KHI2 in I4/mcm by MACE-MPA-0 (machine-learned potential) -> ΔE_f -0.89 eV per atom
Te4VW in P-6m2 by rVV10 -> ΔE_f -0.10 eV per atom
AlN3Sc2 in C2/c by GW (G₀W₀@HSE06) -> calculated band gap E_g 1.77 eV
Br6Na2PbSr in R3 by r²SCAN -> unit-cell edge length a 7.566 angstrom, lattice constant c 20.35 angstrom, mass density 4.050 g cm⁻³, mean distance to the closest neighbouring atom 2.949 angstrom
ZrTa2N in P4/nmm by GGA-PBEsol -> density of states within about 0.2 eV of the Fermi energy 0.638 states/eV per atom
MgLaCuP2 in P3m1 by GGA-PBEsol -> hole effective mass (harmonic mean over directions) 0.381 mₑ, VRH shear modulus G 45.26 GPa, aggregate Young's modulus Y (VRH) 114.8 GPa, elastic tensor component C11 152.5 GPa, elastic tensor component C12 46.52 GPa
HgPb2Se6Sn3 in C2/m, -3% axial strain along [010] at fixed cross-section by GGA-PBEsol (remark: without LO-TO splitting) -> highest optical phonon frequency at Γ 153 1/cm
BaIPb in R-3m, +3% axial strain along [11-20] at fixed cross-section by rVV10 (remark: without LO-TO splitting) -> highest optical phonon frequency at Γ 109 1/cm